Simulation summary

Ni3Cd2Sn2 (#12), (110) slab, thickness t = 3.9 Å | PET-OMat-S (machine-learned potential) | surface energy: 0.99 J/m²
ordered Al0.25Ga0.75N (#221) | PBE+D3(BJ) (remark: doubtful: it includes the strain energy of another functional's geometry) | energy of mixing from AlN and GaN in the Fm-3m structure: 34.65 meV/atom